theta-Al2O3 (001) surface in C2/m, #12, 22.0 Å film; DFT-PBE; nearest-neighbor distance averaged over all atoms 1.792 angstrom; film thickness t from the outermost nuclear positions 20.95 angstrom; closest atom–atom distance 1.719 angstrom
AlO3Sc (11-20) surface in R3c, #161, 7.7 Å film; DFT-PBE; nearest-neighbor distance averaged over all atoms 1.894 angstrom; film thickness t from the outermost nuclear positions 6.721 angstrom; closest atom–atom distance 1.814 angstrom
rutile HfO2 (110) surface, 10.1 Å film; DFT (LDA); nearest-neighbor distance averaged over all atoms 1.996 angstrom; film thickness t from the outermost nuclear positions 9.330 angstrom; closest atom–atom distance 1.945 angstrom
CuSSeZn (11-20) surface in P3m1, #156, 5.7 Å film; DFT-PBE; nearest-neighbor distance averaged over all atoms 2.288 angstrom; film thickness t from the outermost nuclear positions 4.093 angstrom; closest atom–atom distance 2.215 angstrom
Ge5PbSi4 (100) surface in I-4m2, #119, 4.1 Å film; DFT-PBE; nearest-neighbor distance averaged over all atoms 2.457 angstrom; film thickness t from the outermost nuclear positions 3.626 angstrom; closest atom–atom distance 2.358 angstrom
L10 PtFe in P4/mmm, (110) surface, 5.7 Å film; DFT-PBEsol; nearest-neighbor distance averaged over all atoms 2.634 angstrom; film thickness t from the outermost nuclear positions 3.755 angstrom; closest atom–atom distance 2.621 angstrom
SrGaAl2Si in P-3m1, (11-20) surface, 8.4 Å film; DFT-PBE; nearest-neighbor distance averaged over all atoms 2.664 angstrom; film thickness t from the outermost nuclear positions 6.875 angstrom; closest atom–atom distance 2.479 angstrom
fcc Ir (110) surface, 5.5 Å film; DFT-PBE; nearest-neighbor distance averaged over all atoms 2.573 angstrom; film thickness t from the outermost nuclear positions 3.751 angstrom; closest atom–atom distance 2.573 angstrom